A (1 1 0) slab of tetragonal Ni2CoFe2Mn [P4mm] (6.9 Å film) was studied in r2SCAN meta-GGA (remark: doubtful), where its DOS within ~0.2 eV of EF equals 0.792 states/eV per atom.
A (110) surface slab of PtRhMnMg (about 9 Å thick) was studied in DFT (PBEsol), where its DOS within ~0.2 eV of EF equals 0.731 states/eV per atom, its DOS spin polarization near EF equals 34.62 % and its maximum site-projected spin moment equals 3.828 Bohr magnetons.
Within r2SCAN meta-GGA, a (1 1 0) slab of orthorhombic Al4PtCa [Cmcm] (4.0 Å film) (remark: doubtful) is found to have a DOS within ~0.2 eV of EF of 0.496 states/eV per atom.
Within HSE06 hybrid DFT, a (1 0 0) slab of orthorhombic manganese aluminum (MnAl) [Pmma] (21.3 Å film) is found to have a DOS within ~0.2 eV of EF of 0.395 states/eV per atom, a DOS spin polarization near EF of -30.86 % and a maximum site-projected spin moment of 3.893 Bohr magnetons.
The (001) surface of Ti4VN4 [I4/m] (4.2 Å film) was studied in TM, where its DOS within ~0.2 eV of EF equals 0.687 states/eV per atom.
Within mBEEF, Rh2Co [P-3m1] is found to have a DOS within ~0.2 eV of EF of 1.149 states/eV per atom, a DOS spin polarization near EF of -18.61 % and a maximum site-projected spin moment of 2.005 Bohr magnetons.
A (1 0 0) slab of monoclinic CuHf2Ge2 [C2/m] (8.9 Å film) was studied in TASK, where its DOS within ~0.2 eV of EF equals 0.490 states/eV per atom.
The (001) surface of AgCu4 [P4/nmm] (17.1 Å film) was studied in HSE06 hybrid DFT, where its DOS within ~0.2 eV of EF equals 0.224 states/eV per atom.
SrZn [Pnma] was studied in optB88-vdW, where its DOS within ~0.2 eV of EF equals 0.889 states/eV per atom.
Within r2SCAN meta-GGA, a (100) film of SrPdAuAs2 (about 9 Å thick (on the ordered crystal's own axes), with Ag for the outermost Au) is found to have a DOS within ~0.2 eV of EF of 0.397 states/eV per atom.
A (10-10) slab of hexagonal Rh2Mg [P63/mmc] (8.8 Å film) was studied in r2SCAN+rVV10, where its DOS within ~0.2 eV of EF equals 0.785 states/eV per atom.
Within DFT (PBEsol), a (1 0 0) slab of tetragonal uranium oxysulphide (UOS) [P4/nmm] (5.6 Å film) (remark: doubtful) is found to have a DOS within ~0.2 eV of EF of 1.975 states/eV per atom and a DOS spin polarization near EF of 94.56 %.
A (1 0 0) slab of tetragonal AlGaAu2Ca [P4/nmm] (8.6 Å film) was studied in rev-vdW-DF2 (remark: doubtful), where its DOS within ~0.2 eV of EF equals 0.396 states/eV per atom.
A (1 1 0) slab of tetragonal Ru2WTi3 [P4/mmm] (6.5 Å film) was studied in HSE06 hybrid DFT, where its DOS within ~0.2 eV of EF equals 0.760 states/eV per atom.
A (0 0 1) slab of orthorhombic PdScSi [Pnma] (14.9 Å film) was studied in DFT (PBEsol), where its DOS within ~0.2 eV of EF equals 0.768 states/eV per atom.
Within DFT (PBEsol), Pt4Cu3Al [C2/m] (remark: doubtful: it relaxed to a cell whose proportions differ from the given one's by over 8%) is found to have a DOS within ~0.2 eV of EF of 0.379 states/eV per atom, a Hill shear modulus of 72.67 GPa, an E_Hill of 196.6 GPa, a C11 of 313.1 GPa, a C12 of 171.2 GPa and a C13 of 202.2 GPa.
Within HSE06 hybrid DFT, a (1 0 1) slab of tetragonal AgTi2 [I4/mmm] (5.6 Å film) is found to have a DOS within ~0.2 eV of EF of 0.717 states/eV per atom.
Within DFT-LDA, monoclinic ordered Sn0.5Ge0.25Si0.25 [Pm] is found to have a DOS within ~0.2 eV of EF of 0.079 states/eV per atom.
Within GAM, the (11-20) surface of SrMgZn2Ge2 [P-3m1] (8.6 Å film) is found to have a DOS within ~0.2 eV of EF of 0.215 states/eV per atom.
Within r2SCAN meta-GGA, a (1 1 0) slab of tetragonal InPd2Mg3 [P4/mmm] (8.7 Å film) is found to have a DOS within ~0.2 eV of EF of 0.429 states/eV per atom.
Within r2SCAN meta-GGA, a (110) surface slab of CV2 (about 7 Å thick, with Mo for the outermost V) is found to have a DOS within ~0.2 eV of EF of 0.928 states/eV per atom.
A (1 1 0) slab of tetragonal Al3Pt2Ru2Ti [P4mm] (4.4 Å film) was studied in r2SCAN meta-GGA, where its DOS within ~0.2 eV of EF equals 0.637 states/eV per atom.
tetragonal Rh4MoZr5 [P4/mmm] was studied in DFT-LDA, where its DOS within ~0.2 eV of EF equals 0.829 states/eV per atom.
A (0 0 1) slab of cubic GaCo4Se8 [F-43m] (5.0 Å film) was studied in r2SCAN meta-GGA, where its DOS within ~0.2 eV of EF equals 0.853 states/eV per atom.
Within r2SCAN+rVV10, rhombohedral AuPt2Fe [R-3m] is found to have a DOS within ~0.2 eV of EF of 0.590 states/eV per atom, an avg. Fermi velocity vF of 6.216 10⁵ m/s, a DOS spin polarization near EF of -39.19 % and a maximum site-projected spin moment of 3.297 Bohr magnetons.
A (1 0 0) slab of monoclinic Al4Cu3Ir4Mo [C2] (4.1 Å film) was studied in HSE06 hybrid DFT, where its DOS within ~0.2 eV of EF equals 0.429 states/eV per atom.
trigonal Co3Fe2Ge [P-3m1] was studied in DFT (PBEsol), where its DOS within ~0.2 eV of EF equals 0.863 states/eV per atom, its DOS spin polarization near EF equals -57.14 %, its Hill shear modulus equals 87.66 GPa, its E_Hill equals 230.5 GPa, its C11 equals 355.1 GPa and its C12 equals 135.3 GPa.
Within r2SCAN meta-GGA, a (0 0 1) slab of triclinic In2Ag2Au3 [P-1] (6.6 Å film) (remark: doubtful) is found to have a DOS within ~0.2 eV of EF of 0.365 states/eV per atom.
Within DFT-LDA, a (1 1 0) slab of tetragonal Pd4WV [P4/mmm] (7.7 Å film) is found to have a DOS within ~0.2 eV of EF of 0.991 states/eV per atom.
A (0 1 0) slab of orthorhombic Ni2Pd4Ge2Si [Amm2] (21.7 Å film) was studied in r2SCAN meta-GGA, where its DOS within ~0.2 eV of EF equals 0.282 states/eV per atom.
The (001) surface of Ag4ZnIn2 [C2/m] (14.6 Å film) was studied in r2SCAN+SOC (remark: doubtful), where its DOS within ~0.2 eV of EF equals 0.322 states/eV per atom.
A (1 1 0) slab of tetragonal Al3Cu2Ni [P4/mmm] (10.4 Å film) was studied in vdW-DF3-opt1 (remark: doubtful), where its DOS within ~0.2 eV of EF equals 0.289 states/eV per atom.